cubic double perovskite NbAlSr<sub>2</sub>O<sub>6</sub> (+1.5% biaxial strain in the (111) plane) was studied in r²SCAN, where its theoretical smallest direct gap equals 3.358 eV.

GeC<sub>2</sub>N<sub>4</sub> [No. 224] was studied in HSE, where its theoretical smallest direct gap equals 5.690 eV.

Sb6S4Se2Te3 [Cm] was studied in r2SCAN+D3(BJ), where its theoretical smallest direct gap equals 0.436 eV.

Within HSE12s+SOC, Zn<sub>5</sub>Hg<sub>2</sub>Te<sub>7</sub> [No. 119] is found to have a theoretical smallest direct gap of 1.020 eV and a hole mass (harmonic mean over directions) of 0.191 m_e.

SiI<sub>3</sub>At [No. 31] (at 2 GPa) was studied in DSH, where its theoretical smallest direct gap equals 3.270 eV.

BSe [R-3m] (at 2 GPa) was studied in PBEsol+D3, where its theoretical smallest direct gap equals 2.830 eV.

CoSb2-type IrN<sub>2</sub> (+1% uniaxial strain along [010]) was studied in HSE, where its theoretical smallest direct gap equals 1.800 eV, its hole mass (harmonic mean over directions) equals 0.376 m_e, its energy relative to the unstrained cell equals 2.357 meV/atom and its uniaxial stress, positive in tension equals 8.566 GPa.

AlB2N2P [P3m1] (at 6 GPa) was studied in HSE, where its theoretical smallest direct gap equals 1.968 eV.